- zirconium(IV) carbide in Fm3̄m, shear plane (001), shear direction [110], remaining stresses zero: DFT-r2SCAN Zr-C bond length (most elongated bond of this type) under a shear strain of 0% 2.356 angstrom, Zr-C bond length (most elongated bond of this type) under a shear strain of 1.4% 2.356 angstrom, Zr-C bond length (most elongated bond of this type) under a shear strain of 3.5% 2.358 angstrom, Zr-C bond length (most elongated bond of this type) under a shear strain of 7% 2.365 angstrom, Zr-C bond length (most elongated bond of this type) under a shear strain of 10.5% 2.376 angstrom, Zr-C bond length (most elongated bond of this type) under a shear strain of 14% 2.392 angstrom